DFT results

With PBEsol+D3, we obtain for Ga₂Al₃Sb₅ in #8 (-4.5% (001) biaxial strain, out-of-plane dimension fixed) a hole mass (harmonic mean over directions) of 0.144 m_e.

Calculations on CdMgTe₂ in #156 (ε_biax = +1.6% in the (0001) plane) with GLLB-SC yield a hole mass (harmonic mean over directions) of 0.335 m_e.

Calculations on TiGeSiO₆ in #3 with rSCAN yield a hole mass (harmonic mean over directions) of 2.520 m_e.

With AM05, we obtain for VCoSi in #216 a hole mass (harmonic mean over directions) of 0.706 m_e.